[DFT (LDA)] Ga6In2S3Se5 [P3m1], neutral selenium vacancy (VSe) (site 5 of 5), 48-atom host supercell: theoretical widest gap near the Fermi level = 0.427 eV, theoretical gap between filled and empty levels = 0.427 eV
[DFT-PBEsol] AlBN2, (11-20) slab, thickness: approx. 7 Å, indexing: ordered cell, substitution: In for outermost Al: mean distance to the nearest neighbour = 1.615 Å, height between the outermost atoms = 6.469 Å, distance from a replaced site to the nearest atom of the rest of the film = 2.082 Å